Calculated properties

| crystal | case | theory | remark | ⟨d(Hf-O)⟩ to the surface before the kick [angstrom] | net atomic charge from Bader analysis of the Hf atom about to be kicked [e] | average Bader charge on the bonded O neighbours prior to recoil [e] |
|---|---|---|---|---|---|---|
| clean amorphous HfO2 surface | recoil ejection of Hf from the surface, Hf bonded to 5 O atoms of the slab and 1.85 Å lower than the highest atom, initial velocity along the outward normal, 1.19 nm² supercell, T = 0 K | r2SCAN meta-GGA | a learned potential made the glass | 2.06 | 2.57 | -1.31 |